DFT results

Within DFT-PBE, 4H-ZnSe (space group P63mc) is found to have a harmonic average of the effective mass of holes over crystal directions of 0.247 m₀. Experimentally, ZnSe (F-43m) has a hole mass of 0.6 m_e (density-of-states).
AlSb (space group F-43m) was studied in PBE+D3(BJ), where its harmonic average of the effective mass of holes over crystal directions equals 0.180 m₀. When it is measured, the hole mass is 0.4 m_e (zincblende, 300 K).
K1 P1 Sn1 (space group P63mc) was studied in DFT-r2SCAN, where its harmonic average of the effective mass of holes over crystal directions equals 0.453 m₀.
Within DFT-PBE, MgCdZn2O4 (space group Pm) (2 + 2 superlattice) is found to have a harmonic average of the effective mass of holes over crystal directions of 0.607 m₀.
Within WC, B1 Ga1 P2 (space group P3m1) (remark: doubtful: the gap is so narrow that the bands may be inverted) is found to have a harmonic average of the effective mass of holes over crystal directions of 0.320 m₀.
Within AM05, NaLiBi2Te4 (space group Pmma) (2 + 2 superlattice) (remark: doubtful: the gap is so narrow that the bands may be inverted) is found to have a harmonic average of the effective mass of holes over crystal directions of 0.546 m₀.
C2 Cs1 K1 Pt1 (space group P2/m) (1/1 superlattice) was studied in DFT-PBEsol, where its harmonic average of the effective mass of holes over crystal directions equals 0.378 m₀.
Br1 Cl1 Cu1 Li1 (space group Pm) (1/1 superlattice) was studied in DFT-PBEsol (remark: doubtful), where its harmonic average of the effective mass of holes over crystal directions equals 1.059 m₀.
Within PBE+D3(BJ), Al3 As1 P1 Sb1 (space group Pmm2) (1/1 superlattice) is found to have a harmonic average of the effective mass of holes over crystal directions of 0.316 m₀.
Within DFT-r2SCAN, Mg4SiGe (space group P4/nmm) (2 + 2 superlattice) is found to have a harmonic average of the effective mass of holes over crystal directions of 0.231 m₀.
Within DFT-r2SCAN, ordered In0.25Al0.75P (space group Amm2) is found to have a harmonic average of the effective mass of holes over crystal directions of 0.329 m₀.
Within DFT-PBE, NaAgCl2 (space group P4/mmm) (1 + 1 superlattice) is found to have a harmonic average of the effective mass of holes over crystal directions of 0.704 m₀.
ordered GaAlSe1.5S1.5 (space group P1) (1/1 superlattice) was studied in WC (remark: doubtful), where its harmonic average of the effective mass of holes over crystal directions equals 0.766 m₀.
ordered Cd0.5Hg0.5S (space group Pmn21) was studied in PW91, where its harmonic average of the effective mass of holes over crystal directions equals 0.153 m₀.
Within DFT-PBEsol, ordered Mg0.5Zn0.5Se (space group Pmc21) (1/1 superlattice) is found to have a harmonic average of the effective mass of holes over crystal directions of 0.378 m₀.
ordered ZnAl0.5In0.5PS (space group R3m) (1/1 superlattice) was studied in BLYP, where its harmonic average of the effective mass of holes over crystal directions equals 0.273 m₀.
ordered NaGa0.5Al0.5O2 (space group P-3m1) was studied in DFT-PBE, where its harmonic average of the effective mass of holes over crystal directions equals 1.337 m₀.
Cu1 Ga1 S1 Se1 (space group P-4) (2/2 superlattice) was studied in DFT-PBEsol (remark: doubtful: the gap is so narrow that the bands may be inverted), where its harmonic average of the effective mass of holes over crystal directions equals 0.137 m₀.
Within DFT-PBEsol, Ge4S2TeSe (space group Pm) (3 + 3 superlattice) (remark: doubtful: the gap is so narrow that the bands may be inverted) is found to have a harmonic average of the effective mass of holes over crystal directions of 0.112 m₀.
Within DFT-r2SCAN, Ge1 N2 O1 Si1 (space group Cm) (1/1 superlattice) (remark: doubtful) is found to have a harmonic average of the effective mass of holes over crystal directions of 2.946 m₀.
Within r²SCAN+D3(BJ)-ATM, La1 Nb2 O8 Sc1 (space group Cm) is found to have a harmonic average of the effective mass of holes over crystal directions of 3.591 m₀.
Within DFT-PBEsol, ordered K0.5Li0.5TaO3 (space group R3) (remark: doubtful) is found to have a harmonic average of the effective mass of holes over crystal directions of 1.899 m₀.
TiSnS4 (space group P3m1) was studied in PBE+D3(BJ) (remark: doubtful), where its harmonic average of the effective mass of holes over crystal directions equals 0.764 m₀.
Within DFT-r2SCAN, SnMgSiGeN4 (space group Cm) (1 + 1 superlattice) (remark: doubtful) is found to have a harmonic average of the effective mass of holes over crystal directions of 0.653 m₀.
Within DFT-r2SCAN, ordered Mg0.5Cd0.25Zn0.25Se0.5S0.5 (space group Cm) (4/4 superlattice) is found to have a harmonic average of the effective mass of holes over crystal directions of 0.634 m₀.
Al1 O3 Y1 (space group R-3c) was studied in DFT-r2SCAN, where its harmonic average of the effective mass of holes over crystal directions equals 0.950 m₀.
Bi1 Na2 S3 Sb1 Te1 (space group Cm) (3/3 superlattice) was studied in DFT-PBE, where its harmonic average of the effective mass of holes over crystal directions equals 0.971 m₀.
Within DFT-PBEsol, ordered In0.5Al0.5P (space group Pmc21) is found to have a harmonic average of the effective mass of holes over crystal directions of 0.315 m₀.
Within DFT-PBE, ordered Al0.5Ga0.5P (space group P-4m2) (4/4 superlattice) is found to have a harmonic average of the effective mass of holes over crystal directions of 0.303 m₀.
Within DFT-PBEsol, Nb1 O3 Rb1 (space group P4mm) (remark: doubtful) is found to have a harmonic average of the effective mass of holes over crystal directions of 1.603 m₀.
Within DFT-PBEsol, ordered Cs0.5Rb0.5CuS2 (space group C2/m) (2/2 superlattice) (remark: doubtful) is found to have a harmonic average of the effective mass of holes over crystal directions of 3.123 m₀.
HfZrTiSnO8 (space group P2) (1 + 1 superlattice) was studied in DFT-PBEsol (remark: doubtful), where its harmonic average of the effective mass of holes over crystal directions equals 7.001 m₀.